First-principles data

Formula  System  Method  Remark  Result
bare a-InGaZnO₄  surface Zn atom (bonded to 3 O, and to Cl of the adsorbate; 1.8 Å below the adsorbate-free surface's top heavy atom) beside intact adsorbed SiH2Cl2, adsorbed at an areal density of 0.86/nm²  r2SCAN+rVV10  one small patch, and a learned potential made the glass; at best metastable, as a reacted form is lower  length of the shortest zinc–oxygen bond 1.89 angstrom; distance from Zn to its farthest bonded O neighbor 1.98 angstrom; Zn(surface)-Cl(adsorbate) bond distance 2.53 angstrom
orthorhombic-phase (100) Hf₀.₅Zr₀.₅O₂ on top of a-SiO₂  Hf atom (bonded to 6 O at 2.10 to 2.18 Å; 2.2 Å from the defect's centre; 4.1 Å into the orthorhombic Hf0.5Zr0.5O2 from the interface) at an O vacancy (charge +1; spin moment 1 μB; 3.0 Å into the orthorhombic Hf0.5Zr0.5O2 from the interface) in a stack  PBEsol ΔSCF on HSE06 geometries  atoms' shifts narrowly missed their lab check; one small model of the interface; the alloy is an ordered stand-in; the mean of any spin-split line; the frozen core made Hf's shifts 21% too large in test molecules  core-level Hf 4f binding-energy shift (relative to the mean line inside the orthorhombic Hf0.5Zr0.5O2 without the defect) -0.22 eV
amorphous InGaZnO_x (In/Ga/Zn molar ratio 5/1/6)  O atom (bonded to 4 Zn; 2.90 Å from the defect) at an O vacancy holding one H (charge -1; as H on metal; the missing O was bonded to 2 In and 2 Zn; nearest metals Zn at 1.8 Å, In at 2.0 Å, Zn at 2.3 Å, In at 2.7 Å and In at 3.7 Å)  r²SCAN  such values missed their lab check; a learned potential made the glass; it may ionize in a larger cell; metals trap two of the electrons, and in HSE06 such forms are almost never as stable as charge +1; the sign means little, as η is near 1  ¹⁷O quadrupolar coupling constant C_Q 2.43 MHz; EFG asymmetry parameter η 0.93
N-doped 3C-SiC (F-43m, 4.5×10²⁰ cm⁻³, 0.926% of C sites substituted)  periodic dopants in charge state q = 0, undoped lattice parameters from r2SCAN, w/o SOC  TASK on r2SCAN geometries  the same calculation in HSE06 missed its lab check  theoretical shift in band-gap energy when the undoped host is given as many electrons, balanced by a uniform positive background charge -0.014 eV; electron effective mass from the plasma frequency (undoped host in jellium, same n) 0.308 m0; unscreened Drude plasma energy with the dopants replaced by jellium at the same free-electron density 1.42 eV
reaction Si(OH)₂F-OSi(OH)₃ + HF + HCl (aq, Si-O cleavage, SiO₂ cluster model)  3 additional explicit water molecules, 1 M preassociated etchant, associative pathway  r2SCAN-D4/SMD//B3LYP-D4  this method missed its lab check; the change with temperature is unreliable  base-10 logarithm of the per-bond Eyring rate in s⁻¹ at 80 °C and a pre-associated etchant concentration of 1 mol L⁻¹ 6.2
bare (100)-oriented Si surface reconstructed into a p(2×2) pattern of tilted dimers  methylsilane adsorbed, 1.18 nm² periodic slab model  rev-vdW-DF2//r2SCAN+rVV10  this method missed its lab check on desorption  molecular adsorption energy, E(surface + molecule) − E(surface) − E(molecule) -0.55 eV
aqueous cleavage of the Hf-N bond of Hf(NH2)3-NHHf(NH2)3 (a cluster model of a nitrogen-rich nitride of Hf) by HCl  3 additional explicit water molecules, 1 M preassociated etchant, incoming ligand binds to the metal first  LC-ωPBE-D3(BJ)/SMD//B3LYP-D4  this method missed its lab check; no saddle was found, so a constrained structure stands in for it; includes the metal's uptake of water; the metal may hold too few waters; forms with a further bridge, which can be much lower, were left out  Gibbs free energy of TS2 (Hf–N bond cleavage) relative to the separated reactants at 25 °C -413.9 kJ mol⁻¹
initially bare a-Al₂O₃ with 0.9 HF adsorbed per nm²  in-plane supercell area: 1.11 nm2  r2SCAN+rVV10  a rebuilt layer, which a real surface needn't reach; from a provisional projection; one patch of a glass that a learned potential made  mean ICOHP for H-O pairs where the added H binds to 1 O -9.24 eV; mean hydrogen–oxygen bond order (ICOBI) for added hydrogen bound to 1 O 0.80
alpha-gallium nitride  Coᵢ, charge +2, spin 3/2, about C3v symmetry, nucleus: N with 4 Ga at 2.00 to 2.09 Å and 1 Co at 2.04 Å, 2.04 Å from the atom with the most spin, mean of 3 alike  r2SCAN on HSE06 geometries  -  atomic spin population (Voronoi partitioning) 0.098 electrons
vacant O site near the boundary between non-crystalline Al₂O₃ and non-crystalline InGaZn₄O₇  0.2 Å deep in a-Al₂O₃, measured from interface 1  r²SCAN  one site in one model; a metastable level in HSE06; a nearby site is lower; a lower state of another sort isn't counted; the same calculation in HSE06 missed its lab check  Fermi level above the amorphous InGaZn₄O₇ VBM at which charge states +1 and 0 have equal formation energy 1.25 eV
C5H5 adsorbate layer on the platinum (111) surface  periodic surface cell of 1.69 square nanometres  RPBE//rev-vdW-DF2  not checked against measurements; lies above a mixture of thinner and denser layers in rev-vdW-DF2  average formation energy per adsorbate at a coverage of 3.5 nm⁻², relative to gas-phase CH₄ and H₂ 7.17 eV
polar o-ZrO₂ co-doped on the cation sublattice with La (6.25%) and Ta (6.25%)  (001) film, 0% biaxial strain, one Zr₂₈La₂Ta₂O₆₄ SQS  r²SCAN  not checked against measurements  a 5.309 angstrom; cell length b 5.108 angstrom; c 5.131 angstrom